DFT results

r2SCAN+rVV10 run on K2NaZn2H5C4O14 [P21/c] finished: m_e* (8° from a*) = 0.63 mₑ, effective mass of electrons at an angle of 8° to the crystallographic c axis = 0.72 mₑ, m_e*[010] = 0.74 mₑ
HSE06 run on Fr2CaH4 [I4/mmm] finished: calculated bandgap = 3.69 eV
r2SCAN+rVV10 run on Ba2HTeF [I-4m2] finished: nearest-neighbour Ba–F distance = 2.64 Å, nearest-neighbour Ba–H distance = 2.64 Å, nearest-neighbour Ba–Te distance = 3.66 Å
r2SCAN run on Y6RhP2Se3 [C2/m] finished: mean Bader effective charge Q_B of Y = 1.77 e, mean Bader effective charge Q_B of Rh = -2.13 e, mean Bader effective charge Q_B of P = -2.02 e, mean Bader effective charge Q_B of Se = -1.50 e
r2SCAN run on TiTa3Cr8 [R3m] finished: real part of the dielectric constant at a wavelength of 633 nm = 7.8, optical dielectric constant (imaginary part, 633 nm) = 52
HSE06 run on RhGeS [P21] finished: calculated lowest direct bandgap = 1.20 eV, calculated band gap including spin-orbit coupling = 0.95 eV
r2SCAN run on Sc2Ru2C3 [C2/m] finished: free-carrier plasma energy without interband screening = 3.72 eV, lowest of the three principal unscreened plasma energies = 2.82 eV, lowest plasmon energy = 17.45 eV, solar absorptance α_s (opaque) = 46 %, T_lum (film thickness 10 nm) = 28 %, energy width ΔE of the hyperbolic window = 0.00 eV
r2SCAN run on Mg2CrPd5 [Pbam] finished: maximum local spin magnetic moment μ_spin within a sphere = 3.35 Bohr magnetons, total energy of the lowest non-AM ordering minus that of the lowest AM ordering = -24 meV per magnetic atom
HSE06 run on ZrZnSb2 [Amm2] finished: calculated bandgap = 0.00 eV
r2SCAN run on Sr2RhCu2 [Immm] finished: Sr 4d projected DOS at the Fermi level (states/eV per Sr atom) = 0.35, Rh 4d projected DOS at the Fermi level (states/eV per Rh atom) = 0.53, Cu 3d projected DOS at the Fermi level (states/eV per Cu atom) = 0.10
r2SCAN run on Ag6UF12 [R-3] finished: magnetic moment = 0.11 μB per atom
r2SCAN run on LaYSi [P4/nmm] finished: La 5d projected DOS at the Fermi level (states/eV per La atom) = 0.54, La 4f projected DOS at the Fermi level (states/eV per La atom) = 0.076, Y 4d projected DOS at the Fermi level (states/eV per Y atom) = 0.70, Si 3p projected DOS at the Fermi level (states/eV per Si atom) = 0.14